Task: estimate the PBEsol ΔSCF on r2SCAN geometries result for a gallium–oxygen defect pair (Ga_Al–O_N) in wurtzite AlN (charge -1, atom: Ga with 3 N at 2.04 to 2.06 Å, part of the defect) (remark: such values missed their lab check, which had only other elements).
Answer: Ga 2p binding energy minus that of gallium substituting for aluminum in charge state 0 -1.46 eV

Q: What does r2SCAN meta-GGA give for a Ga atom (bonded to 5 O; 2.67 Å from the defect) at interstitial H (charge -1; as H on metal; nearest metals In at 2.1 Å, In at 2.1 Å, Zn at 2.7 Å, Ga at 2.7 Å and In at 2.7 Å) in amorphous InGaZnO4 (remark: not checked against measurements; a learned potential made the glass; usually not the lowest form at this charge; without the cell's charged background, about 0.2 eV higher per unit of positive charge; with the core hole its sign may differ)?
A: The initial-state Ga 1s core-level binding energy shift relative to the Ga average in the defect-free film is 0.08 eV and the change in the atom's initial-state Ga 1s binding energy on introducing the defect is -0.02 eV.

Q: What does PBEsol ΔSCF on r2SCAN+rVV10 geometries give for an F atom (in a molecule with no bond to the surface; bonded to C; one of 6 alike) of intact adsorbed hexafluoroacetylacetone (enol) on amorphous SiO2 with 4.1 OH groups/nm² (coverage 0.69 per nm²) (remark: its lab check passed, but had no case like this; one small patch, and a learned potential made the glass; the surface is metastable, as it has a lower form)?
A: The F 1s XPS binding energy referred to the vacuum level of the surface before adsorption and calibrated to a single measured peak is 693.88 eV.

Q: What does scalar-relativistic MP2 give for the isolated neutral La–Os diatomic system (lowest electronic state found, classical scattering by the repulsive part of the potential, by centre-of-mass energy) (remark: not checked against measurements; far from CCSD(T), as second order isn't enough)?
A: The momentum-transfer cross section at 100 eV is 5.34 Å² and the momentum-transfer cross section at 300 eV is 3.70 Å².

Q: What does optB88-vdW//rev-vdW-DF2 give for the reaction cyclo[CCCHCHCH]* → CCHCHCHC* on Si/Ti-terminated C54-TiSi2(131) (axes a < b < c) (remark: the same calculation in rev-vdW-DF2 missed its lab check)?
A: The ETS − EIS, with the adsorbed reactant as initial state is 1.56 eV.

Q: What does PBE0-D3(BJ) give for the gas-phase reaction Ca(mmp)2 → Ca(mmp) + mmp (mmp: 1-methoxy-2-methyl-2-propoxo)?
A: The shortest Ca-O bond length to the leaving ligand in the reactant is 2.129 Å, the longest Ca–O distance to the leaving group in the reactant is 2.386 Å, the total WMBO to the leaving ligand is 0.37, the Bader charge of the leaving ligand in the reactant is -0.81 e and the electronic dissociation energy to unrelaxed fragments is 471 kJ mol⁻¹.

Q: What does DD-PBE0 give for Cl on O's site in amorphous In-Ga oxide (In:Ga = 3:1) (remark: a learned potential made the glass; not checked against measurements; the sites that gave a value needn't be typical)?
A: The SD over sites of the energy of incorporation from ½Cl2 into an existing oxygen vacancy (charge 0 before, +1 after, Fermi level at the conduction band edge) is 0.34 eV.

Task: estimate the r2SCAN meta-GGA result for Ni on C's site in 4H-SiC (P63mc) (4H polytype, quasi-cubic (k) C site, charge +2, Ni relaxed off the site, like an interstitial beside a vacancy).
Answer: Ni–Si distance for the 2 nearest Si atoms among the neighbors of Ni and of its initial site 2.12 Å, spring constant for stretching between nickel and each of the 2 closest silicon atoms adjacent to it or to its initial position 11.0 eV/Å², nickel–silicon separation (3rd closest Si atom neighbouring Ni or its initial position) 2.13 Å, longitudinal spring constant between nickel and its 3rd nearest silicon atom among the neighbors of its relaxed and initial positions 10.1 eV/Å², Ni–C distance for the 3 nearest C atoms among the neighbors of Ni and of its initial site 2.15 Å and spring constant for stretching between nickel and each of the 3 closest carbon atoms adjacent to it or to its initial position 3.6 eV/Å²

Task: estimate the LAK with a full core hole on r2SCAN geometries result for an O atom (of a hydroxyl; neighbours Zn at 1.99 Å (which has 4 O), In at 2.16 Å (6 O), In at 2.51 Å (6 O); H at 0.971 Å; 0.97 Å from the defect) at interstitial H (charge +1; as a hydroxyl; nearest metals Zn at 2.3 Å, In at 2.5 Å, Zn at 2.6 Å, In at 2.6 Å and In at 2.8 Å) in amorphous 2:2:1 indium-gallium-zinc oxide (1 eV broadening, energy scale calibrated to ZnO's measured peak) (remark: not checked against measurements; a learned potential made the glass).
Answer: O K-edge absorption intensity at the top of peak 1 of 2 (as a cross section) 1.56 Mb and O K-edge absorption cross section at the 2nd of 2 peaks 0.81 Mb

Task: estimate the HSE06 on r2SCAN+rVV10 geometries result for polar orthorhombic (Pca21) Hf0.5Zr0.5O2 with Lu on 6.25% of the cation sites and compensating vacancies on 1.56% of the O sites (stress-free, one quasi-random Hf15Zr15Lu2O63 cell, lowest unconstrained path found for polarization reversal in 32 formula units) (remark: not checked against measurements).
Answer: polarisation switching barrier 40.0 meV per formula unit

Q: What does CCSD(T)//ωB97X-D3(BJ) give for the dissociative (e,2e) ionization of gas-phase Te(CF3) to Te⁺ and neutral CF3 (remark: not checked against measurements)?
A: The thermochemical onset at 0 K is 10.96 eV.

Task: estimate the PBE0-D3(BJ) result for gaseous PMe2(iBu).
Answer: dipole moment of the molecule, μ 1.22 D, E_HOMO -6.26 eV, calculated HOMO-LUMO separation 6.09 eV, E_ZPVE 519.3 kJ mol⁻¹, molar entropy under standard conditions of pressure, 298 K 413 J/(mol K) and strongest IR band position (harmonic) 3036 cm⁻¹

Q: What does r2SCAN meta-GGA give for S at the coincidence boundary between Cu (001) and TiN (001) (substituting for Cu 1.6 Å from the interface plane, one solute atom per 0.83 nm², matched at 13:9 surface cells, rotated by 33.7°, TiN strained by 1.5% and 1.5%) (remark: not checked against measurements; an idealized interface, with no sites tried inside the TiN)?
A: The dopant or impurity segregation energy, bulk Cu substitutional site as zero (negative if trapped) is -1.41 eV.

Q: What does rev-vdW-DF2 give for CH2CH adsorbate on NbSi2(10-12), Si-terminated?
A: The q_Bader(ads) is -1.22 e, the adsorption-induced work function change at a coverage of one adsorbate per 1.53 nm² is -0.28 eV and the ω_max of the adsorbate (harmonic) is 3043 cm⁻¹.

Q: What does r2SCAN+rVV10 on r2SCAN geometries give for an extra La atom in organosilicate glass (SiCOH) with one methyl group to three Si (charge +1, mean over cells) (remark: not checked against measurements; the glass is a bond-switching model; a lower path may be missing)?
A: The Em (10 Å, from lowest-energy site) is 2.97 eV.

Task: estimate the B2GP-PLYP-D3(BJ)//ωB97X-D3(BJ) result for the gas-phase ion-pair formation e⁻ + BMe(OH)2 → B(OH)2⁺ + CH3⁻ + e⁻ (remark: not checked against measurements).
Answer: thermochemical onset at 0 K 11.19 eV

Task: estimate the ωB97M-V without VV10//ωB97X-D3(BJ) result for gaseous ZrF(OH)3 (name: fluorotrihydroxozirconium) (remark: not checked against measurements).
Answer: isotropic static electronic polarizability 7.56 Å³

Q: What does rev-vdW-DF2//r2SCAN+rVV10 give for a neutral P atom on As's site in bare GaAs(111)A-(2×2) (1.66 nm² cell) (remark: r2SCAN+rVV10 missed its lab check)?
A: The segregation energy from the sixth atomic layer to the second atomic layer (a fourfold site) (negative if favourable) is 0.12 eV, the segregation energy from the sixth atomic layer to the second atomic layer (a threefold site) (negative if favourable) is 0.24 eV and the segregation energy from the sixth to the fourth atomic layer, negative if favourable is 0.04 eV.

Task: estimate the r2SCAN meta-GGA result for the 55.9° [110] (-1 1 11)/(-7 7 5) asymmetric tilt grain boundary in CsCl-type RuAl.
Answer: excess volume per unit interface area 0.28 Å, minimum Al-Al distance 2.48 Å, min. Al-Ru interatomic distance, d_min 2.30 Å and minimum Ru-Ru distance 2.62 Å

Q: What does rev-vdW-DF2 give for substitutional Bi on the Se site in freestanding 1T-PtSe2 monolayer?
A: The equilibrium charge state at midgap is 0.00 e.

Q: What does DFT (PBEsol) give for wurtzite GaN with Zn on 4.17% of the cation sites and O on 4.17% of the anion sites (stress-free, one quasi-random Ga46Zn2N46O2 cell) (remark: the same calculation in r2SCAN+rVV10 missed its lab check)?
A: The εxx^∞ (x ⊥ c) is 5.83 and the ε∞ parallel to c is 6.02.

Q: What does r2SCAN meta-GGA give for the iron interstitial in diamond cubic Si (in the lowest form on its migration path) (remark: this method missed its lab check)?
A: The relaxation volume ΔV_rel of the 0 charge state is 0.2 Å³.

Task: estimate the DFT-LDA result for rutile TiO2 with 1 Ba_Ti and 2 H_i per 8-f.u. cell (lowest arrangement found, stress-free, space group Cm, the ideal rutile cell's axes a ≤ b) (remark: not checked against measurements; the rutile cell is partly reconstructed).
Answer: a 4.854 Å, b-axis lattice constant 5.152 Å, cell parameter along the c axis 2.957 Å, volume per f.u. 36.22 Å³ and maximum lattice angle deviation from 90° 11.6 degrees

Task: estimate the PBE0-D3(BJ) result for gaseous Mo(O)HBr2.
Answer: d(Mo-O), centre to ligand 1.639 Å, d(Mo-H), centre to ligand 1.664 Å, d(Mo-Br), centre to ligand 2.394 Å, IAO partial charge of the central Mo atom 1.15 e and Bader partial charge on the Mo centre 1.91 e

Q: What does optB88-vdW//r2SCAN+rVV10 give for the reaction [C6H5S]* + HfCp(NMe2)3 → NMe2* + [C6H5S]Hf(C5H5)(NMe2)2 (HfCp(NMe2)3 = (cyclopentadienyl)tris(dimethylamido)hafnium) at a full inhibitor layer of benzenethiol (bound by PhSH + OH* → C6H5S* + H2O; 4.2 per nm²) on amorphous HfO2 with 6.7 OH per nm² (1.19 nm² cell) (remark: not checked against measurements; one patch of a glass that a learned potential made)?
A: The reaction energy from the separated reactants to the adsorbed products is -0.90 eV and the reaction energy including product desorption, relative to the separated reactants is 0.15 eV.

Task: estimate the ωB97M-V/SMD//B3LYP-D4 with 12 explicit outer waters result for the aqueous acid–base equilibrium [Ru(C2H5O7P2)(H2O)4] ⇌ H⁺ + [Ru(C2H5O7P2)(OH)(H2O)3]⁻ (ligand, in any protonation state: 1-hydroxyethane-1,1-diphosphonate) (remark: this method missed its lab check; the method's mean absolute error on like measurements is 1.6 log units).
Answer: pK_a at 25 °C 4.5 and standard Gibbs free energy of reaction at 25 °C 25.5 kJ mol⁻¹

Q: What does ωB97M-V//ωB97X-D3(BJ) give for the gas-phase reaction WF(OH)⁻ → W(OH) + F⁻ (remark: not checked against measurements; a ground state's spin is unsure)?
A: The dissociation energy (T = 0 K) is 3.76 eV.

Q: What does RPBE//PBE0-D3(BJ) give for the gas-phase reaction Al(CH3CH(CH3)O)(C2H5)2 → Al(C2H5)2(CH3) + CH3CHO (remark: the same calculation in ωB97M-V missed its lab check on main-group barriers)?
A: The one-step enthalpy of activation, 298 K is 143.8 kJ mol⁻¹.

Q: What does RPBE on r2SCAN+rVV10 geometries give for one Sb atom on a free-standing octahedral (1T) PtS2 monolayer missing one S atom from the upper face and a nearest S atom from the lower face (remark: not checked against measurements; the empty opening is metastable; leaving the opening costs more)?
A: The cross-layer diffusion barrier starting at the landing site is 1.65 eV.

Task: estimate the DFT (PBEsol) result for V,N-codoped polar orthorhombic HfO2 (Pca2₁) with V on 6.25% of cation sites and N on 3.12% of anion sites (stress-free, one quasi-random Hf30V2O62N2 cell, single domain, axis 1 the long one and 3 along the polarization as counted from fluorite) (remark: not checked against measurements).
Answer: stiffness coefficient C44 81 GPa, stiffness coefficient C55 72 GPa and stiffness coefficient C66 119 GPa

Task: estimate the HSE06 on r2SCAN geometries result for the F-43m phase of InAs with Te-for-As substitution at 6.25% of the As positions (doping level 1.1×10²¹ cm⁻³) (periodic array of neutral dopants, at the undoped r2SCAN+rVV10 lattice, no spin-orbit coupling) (remark: not checked against measurements).
Answer: doping-induced valence band edge shift (aligned at the host cores) -0.103 eV, Bloch character retained by the valence band edge 99 %, percentage contribution of tellurium to the valence band maximum (VBM) 5.2 %, doping-induced conduction band edge shift (aligned at the host cores) -0.069 eV, CBM spectral weight 99 % and CBM weight on Te 2.0 %

Task: estimate the HISS result for a molecule of O2 occupying an interstice in an amorphous oxide of In and Ga in the atomic ratio 1:2 (at a site beside a void where it rests at charge 0 as a triplet O2 molecule, with O bonded to no metal, and O bonded to no metal) (remark: a learned potential made the glass; not checked against measurements, and a related check on crystals missed; one site in one model; includes a lasting rearrangement of the glass).
Answer: effective electron–electron correlation energy U 0.32 eV